Computed values

InAl2PAs2 (Imm2), on the lattice of GaAl2PAs2 | GGA-PBEsol | calculated smallest valence-to-conduction band gap at the same k-point: 1.723 eV
Ba<sub>2</sub>ZrTiO<sub>6</sub> (#225) | MACE-MPA-0 (machine-learned potential) | atomic volume: 14 Å³/atom
Be<sub>2</sub>SnSiN<sub>4</sub> (#121) | HSE06@PBE | calculated energy band gap: 4.2 eV
Ga<sub>3</sub>AlN<sub>3</sub>As (#156) | GGA-PBEsol | atomic volume: 14 Å³/atom